Computed values

NiNbAs2 (Pnma)
functional: PBE
calculated bandgap: 0.00 eV

Ti2SBr2 (C2/m)
functional: r²SCAN
formation energy per atom: -1.45 eV per atom

NaCuS (Cmcm)
functional: r²SCAN
ρ_calc: 3.38 g/cc
E_coh per atom: 3.39 eV per atom

Tl3NaTe4 (I422)
functional: HSE06
calculated bandgap: 0.86 eV

Mg2Ni3GaO8 (R3m)
functional: HSE06
electronic band gap at the HSE06 level: 1.52 eV

BaNiTeO6 (P312), element: Li
functional: derived from the filling of voids (a learned potential's choice of filling)
specific capacity Q at full Li insertion: 63 mAh/g

Au2Hf3 (P4/nmm)
functional: r²SCAN
bulk elastic modulus: 145 GPa

Pt8B7 (Cm)
functional: PBE
shear modulus of elasticity: 60 GPa
modulus of elasticity in tension: 162 GPa